Formula; Symmetry; Theory; Interband ε2 averaged over 800–2500 nm
GaTa3C; #63; DFT-r2SCAN; 34
Au9Ag2Mg; #123; DFT-r2SCAN; 20